DFT results

Within MACE-MPA-0 (machine-learned potential), MgO₂ (space group Fm3̄m) is found to have a total-energy difference E − E_Pa3̄ of 560.4 meV atom⁻¹.

Mo₃WSe₈ (space group Imm2) was studied in r²SCAN+rVV10, where its calculated bandgap energy equals 0.85 eV.